Ga3 W2 Zn9 (space group P3̄m1) was studied in DFT-r2SCAN, where its smallest zinc–zinc separation d_min equals 2.59 Å and its W–Ga nearest-neighbor distance equals 2.61 Å.

Within DFT-r2SCAN, Au1 Ga7 Sr2 (space group P4̄m2) is found to have a smallest gallium–gallium separation d_min of 2.54 Å, an Au–Ga nearest-neighbor distance of 2.62 Å and a Sr–Ga nearest-neighbor distance of 3.37 Å.